With DFT (LDA), we obtain for the (001) surface plane of tetragonal Ta2WC3 in I4/mmm, tetragonal (19.8 Å thick layer) a density of states N(E) averaged over approximately E_F ± 0.2 eV of 0.376 states/eV per atom.
With DFT (r2SCAN), we obtain for N substituting for O (site 1 of 3) in ZnSiO3 in R3m (16.7% N) a total spin magnetic moment of the cell of 1 μB and a largest on-site spin moment of 0.553 μB.
With HSEsol, we obtain for O on the N site (site 5 of 6) in monoclinic TaMo7N8 in Cm, monoclinic (on 1 of 16 sublattice sites) (remark: doubtful: the cell isn't fully relaxed) a density of states N(E) averaged over approximately E_F ± 0.4 eV of 0.250 states/eV per atom.
With hybrid DFT (HSE06), we obtain for the (11-20) surface plane of hexagonal Sc2SbTe in P63/mmc, hexagonal (8.2 Å thick layer) (remark: doubtful: it includes the strain energy of another functional's geometry) an E_surf of 0.89 J m⁻².
Calculations on NaLi3Po4Se4S4 in C222 with DFT (PBEsol) yield a density of states N(E) averaged over approximately E_F ± 0.4 eV of 0.230 states/eV per atom and a mixing energy relative to NaPoSeS and LiPoSeS in the I-4m2 structure of 0.647 meV/atom.
With HISS, we obtain for monoclinic YSi in P21/m, monoclinic a volume of 21.5 Å³/atom.
With DFT (r2SCAN), we obtain for a neutral Ta-on-Sr antisite defect in tetragonal Sr2NiTaO6 in I4/m, tetragonal (calculated in a cell of 40 atoms) a mean outward NN displacement Δr around the defect of -0.246 Å and a largest displacement of a host atom of 0.572 Å.
With HSE06+D3(BJ), we obtain for an isolated sheet of monoclinic HfTiSe2Te2 in Cm, monoclinic (N = 2 layers) a WF of 4.96 eV.
Calculations on Sr on the La site (site 1 of 2) in rhombohedral CaLa2Ir in R3m, rhombohedral (on 1 of 14 sublattice sites) with optB88-vdW yield a density of states N(E) averaged over approximately E_F ± 0.4 eV of 1.028 states/eV per atom.
Calculations on the (010) surface of CaMnF6 in C2/m (5.7 Å film) with DFT (PBEsol) (remark: doubtful: the result may have an error that comes from the set-up or the analysis) yield a largest on-site spin moment of 2.388 μB.
With hybrid DFT (HSE06), we obtain for a neutral Hg-on-Al antisite in KHg2AlS4 in I222 (32-atom cell, from the pure elements) (remark: doubtful: it includes the strain energy of another functional's geometry) a formation enthalpy of 4.64 eV.
Calculations on the (010) surface of Mg5Rh6Sn in Cmmm (13.1 Å film) with HISS (remark: doubtful) yield a density of states N(E) averaged over approximately E_F ± 0.2 eV of 0.373 states/eV per atom.
With HISS, we obtain for the (010) surface plane of monoclinic ScAgF4 in P21/c, monoclinic (10.3 Å thick layer) a calculated smallest valence-to-conduction band gap at the same k-point of 5.215 eV.
Calculations on the (001) surface plane of orthorhombic IrCo6Ni5 in Immm, orthorhombic (5.2 Å thick layer) with DFT (LDA) yield a WF of 4.58 eV.
With DFT (r2SCAN), we obtain for the (110) surface plane of tetragonal RhAu2Zn3 in P4/mmm, tetragonal (4.3 Å thick layer) a mean distance to the closest neighbouring atom of 2.628 Å, a film thickness t from the outermost nuclear positions of 2.367 Å and a shortest interatomic distance d_min of 2.538 Å.
With DFT (LDA), we obtain for the (101) surface plane of tetragonal Nb5Te4 in I4/m, tetragonal (6.8 Å thick layer) a density of states N(E) averaged over approximately E_F ± 0.2 eV of 0.681 states/eV per atom.